Calculated properties

rhombohedral Mg$_{2}$NCl (space group R-3m) by DFT-PBE => net magnetic moment μ 0.00 μB/atom
BaAlGeBi (space group I4/mmm) by DFT-r2SCAN => net magnetic moment μ 0.00 μB/atom
hexagonal TaV$_{2}$C$_{2}$ (space group P6$_{3}$/mmc) by DFT-r2SCAN => net magnetic moment μ 0.00 μB/atom
trigonal CsFeCu$_{3}$As$_{2}$ (space group P-3m1) by r2SCAN+rVV10 (remark: the magnetic order is undecided) => net magnetic moment μ 0.42 μB/atom
tetragonal TmCoIn$_{5}$ (space group P4/mmm) by DFT-PBE (remark: 4f moments left out) => net magnetic moment μ 0.00 μB/atom
orthorhombic MgMn$_{3}$CoNi$_{3}$ (space group Pmmm) by DFT-r2SCAN => net magnetic moment μ 1.75 μB/atom
orthorhombic LiCdF$_{3}$ (space group Pnma) by DFT-r2SCAN => net magnetic moment μ 0.00 μB/atom
tetragonal Yb$_{2}$AlSi$_{2}$ (space group P4/mbm) by DFT-r2SCAN => net magnetic moment μ 0.00 μB/atom
hexagonal Y$_{2}$In (space group P6$_{3}$/mmc) by DFT-PBE => net magnetic moment μ 0.15 μB/atom
monoclinic NaFe$_{2}$O$_{3}$ (space group P2) by r2SCAN+U => net magnetic moment μ 0.00 μB/atom
BaSn2S4 (space group Ama2) by DFT-r2SCAN => net magnetic moment μ 0.00 μB/atom
trigonal TiCl$_{2}$ (space group P-3m1) by DFT-HSE06 => net magnetic moment μ 0.00 μB/atom